Task: estimate the Meep, on r2SCAN with the gap of HSE06 result for LiGeTe₂ (P1̄).
Answer: efficiency of one zone of a flat lens at a wavelength of 532 nm 11.3 %

Measurements on WTe2 (Pmn21) find a formation enthalpy of -38 kJ/mol (single crystal, 298.15 K, fluorine combustion calorimetry).
Task: estimate the HSE06+D3 result for WTe₂ (R3m).
Answer: E_f -0.1 eV/atom

As measured, YAlO3 (Pnma) has a thermal conductivity of 11 W/(m K) (orthorhombic).
Q: What does Boltzmann equation in r2SCAN give for orthorhombic YAlO₃?
A: The wave-like tunneling fraction of the lattice thermal conductivity at 300 K from the Boltzmann transport equation with r2SCAN is 5.38 %, the ratio of maximum to minimum directional lattice thermal conductivity at 300 K from the Boltzmann transport equation with the r2SCAN functional is 1.26, the lowest directional κL at 300 K (r2SCAN) is 9.72 W/m·K, the average phonon linewidth-to-frequency ratio at 300 K from the Boltzmann transport equation with r2SCAN is 1.53 % and the directionally averaged lattice thermal conductivity κL at 300 K from the r2SCAN phonon BTE is 11.27 W/m·K.

Task: estimate the Boltzmann equation in r2SCAN result for TiSn₂O₆ (P4₂/mnm).
Answer: wave-like tunneling fraction of the lattice thermal conductivity at 300 K from the Boltzmann transport equation with r2SCAN 2.84 %, ratio of maximum to minimum directional lattice thermal conductivity at 300 K from the Boltzmann transport equation with the r2SCAN functional 1.19, lowest directional κL at 300 K (r2SCAN) 17.6 W/m·K, average phonon linewidth-to-frequency ratio at 300 K from the Boltzmann transport equation with r2SCAN 1.43 % and directionally averaged lattice thermal conductivity κL at 300 K from the r2SCAN phonon BTE 18.79 W/m·K

Q: What does r2SCAN meta-GGA give for Zr₂Si (I4/mcm)?
A: The line resistivity at 8 nm linewidth and 300 K (square cross-section, r2SCAN) is 19.8 μΩ cm.

Q: What does r2SCAN meta-GGA give for NiIr3Si2 (P21/m)?
A: The magnetic moment is 0.0 μB per atom.

Task: estimate the DD-r2SCANH with spin-orbit coupling result for Ag₂InBS₄ (I4̄).
Answer: calculated band gap 2.4 eV

Q: What does GW (G0W0 from r2SCAN) give for Ca₆TiO₈ (Fm3̄m) (start: r²SCAN)?
A: The calculated band gap is 6.1 eV.

Q: What does Meep, on r2SCAN+rVV10 give for maslovite (BiPtTe) (gap: HSE06)?
A: The mask-induced best-focus difference between two pitches is 10.1 nm and the dense-line contrast of the mask is 93.4 %.

Task: estimate the strained cells' levels (r2SCAN, without spin-orbit coupling) result for Rb₂MgSiTe₄ (I4̄2m).
Answer: valence-band deformation potential 1.0 eV

Task: estimate the r2SCAN meta-GGA result for B20 RuGe (P213).
Answer: shear modulus G 90 GPa and Young's modulus (Y) 232 GPa

Task: estimate the r2SCAN meta-GGA result for the (111) surface of Nb3In (Pm-3n).
Answer: surface energy γ 2.0 J/m²

Q: What does r2SCAN+rVV10 give for a (100)-oriented NaMnCl₄ surface (P2/c)?
A: The surface energy γ is 0.3 J/m².

Q: What does r2SCAN meta-GGA give for YPdPt₄ (F4̄3m)?
A: The E_f is -0.8 eV/atom.

Task: estimate the MPB, on r2SCAN+rVV10 with the gap of HSE06 result for MgGa₂Te₂S₂ (P3̄m1).
Answer: minimum pitch between two waveguides at 1310 nm 1253 nm

Q: What does GGA-PBEsol give for BaIn2 (Imma)?
A: The 300 K nanowire resistivity for a square cross section 8 nm on a side is 53.3 μΩ cm.